## LuAgZn2 in Fm-3m, cubic
PET-OMat-S (machine-learned potential) results
incompressibility: 78 GPa

## ordered In0.6Ga0.4As0.4P0.6 in R3m, rhombohedral
HSE06 results
remark: doubtful: it includes the strain energy of another functional's geometry
E_form: -0.4 eV atom⁻¹

## ordered Ba0.5Sr1.5Zn in P4mm, tetragonal
SCAN results
remark: doubtful: it includes the strain energy of another functional's geometry
E_form: -0.2 eV atom⁻¹

## Ag2ZnSiO4 in I-42m, tetragonal
r2SCAN+D3(BJ)-ATM results
remark: doubtful
reciprocal of the direction-averaged inverse hole effective mass: 2.237 m_0